Computed values

Crystal	Symmetry	System	Method	Remark	Result
bixbyite In2O3	Ia-3	Si-O pair (Si_In–O_i), charge +2, C1 symmetry, local vibrational mode: the 4th highest of 5, mostly of atoms other than the defect's O and Si	DFT-r2SCAN	its lab check passed, but had no case like this; may lie within the host's longitudinal optical band	Δω_harm (²⁸Si→³⁰Si at defect Si) -1.7 1/cm
Si(100)-(2×1):H with H–Si–Si–H dimers	-	Mn atom (in C5H5Mn; bonded to 5 C, and to Si of the surface) of the adsorbed product of the step Si-H* + MnCp2 → Si-Mn(C5H5)* + CpH, surface coverage 0.85 nm⁻²	r²SCAN ΔSCF on r²SCAN+rVV10 geometries	not checked against measurements; the product may have lower forms; less sure, as electrons probably drifted into a level that the hole pulls down; about the mean of a spin-split line; less sure for a transition metal in a compound	core-level Mn 2p3/2 binding-energy shift (relative to Mn bonded to 8 C in gaseous Mn(MeCp)(CO)3) -0.64 eV; final-state (screening) part of the Mn 2p3/2 shift (relative to Mn bonded to 8 C in gaseous Mn(MeCp)(CO)3) -0.90 eV
monoclinic ZrO2	P21/c	C on O's site next to Si on Zr's site, charge -1, spin 1/2, on the O site with 4 Zr at a mean 2.21 Å, about C1 symmetry, nucleus: O with 3 Zr at 2.07 to 2.13 Å, 2.58 Å from the atom with the most spin	PBEsol on HSE06 geometries	this charge is never the stable one	¹⁷O isotropic hyperfine coupling constant -21.6 MHz; axial component of the ¹⁷O hyperfine tensor, (A∥ − A_iso)/2 -13.4 MHz; ¹⁷O quadrupole coupling constant 1.14 MHz; site spin magnetisation (Voronoi-cell integration) 0.089 electrons
Y-O bond breaking by H2O2(aq), without O-O scission, in Y2O3 modeled as an YCl2(H2O)-OY(OH)2(H2O) cluster	-	3 additional explicit waters, etchant concentration 1 mol/L, via initial coordination of the entering group to the metal	ωB97M-V/SMD//B3LYP-D4	this method missed its lab check; the change with temperature is unreliable; the metal has fewer neighbors than in many solids, so may react far more easily than its film; the metal may hold too few waters; ωB97M-V's barriers on metals are below measured ones; forms with a further bridge, which can be much lower, were left out	effective activation Gibbs energy at 80 °C (maximum rise above the lowest preceding minimum, reactants included) 52.3 kJ/mol; log10(k_Eyring/s⁻¹) per bond at 80 °C with 1 mol/L etchant 5.1
TiSi2	Cmcm	Mg at the Si position (Mg_Si), lowest of the nonequivalent sites, elemental-reference or zero-vacancy-energy bounds for the rich limits, equilibrium with other compounds disregarded	DFT-r2SCAN	not checked against measurements	heat of solution of bulk magnesium at the Ti-rich limit 0.02 eV; heat of solution of bulk magnesium at the Si-rich limit 0.73 eV
aqueous half-reaction [Cu(H2P2O7)(H2O)5] + e⁻ ⇌ [Cu(H2P2O7)(H2O)2]⁻ + 3 H2O	-	ligand, in any protonation state: pyrophosphate	r²SCAN-D4/SMD//B3LYP-D4 with 12 explicit outer waters	the method's mean absolute error on like measurements is 0.30 V	standard reduction potential E° versus the standard hydrogen electrode -0.06 V
HCO* on dmbd-precovered Ru(10-15) (1.2 dmbd/nm²)	-	1.69 nm² cell, dmbd: 2,3-dimethylbutadiene	rev-vdW-DF2	-	nearest surface Ru distance from adsorbate C 2.08 Å; nearest surface Ru distance from adsorbate H 1.88 Å; nearest surface Ru distance from adsorbate O 2.16 Å; d(C–H) in the adsorbate 1.21 Å; d(C–O) in the adsorbate 1.37 Å
hydroxylated m-HfO2(-111) slab carrying 2.3 terminal OH and 2.3 bridging OH groups per square nanometre	-	reaction O-H* + SiH3Me → O-SiH2Me* + H2 (first ligand exchange), 1.31 nm² supercell	RPBE//r²SCAN+rVV10	r2SCAN+rVV10 missed its lab check on barriers	ΔE‡ relative to the adsorbed reactants 0.79 eV; transition-state energy relative to the separated reactants 1.00 eV; reverse activation barrier Ea,r with respect to the adsorbed products 1.42 eV; overall barrier for reaction and desorption, taken as the largest uphill energy difference from any earlier to any later state 1.00 eV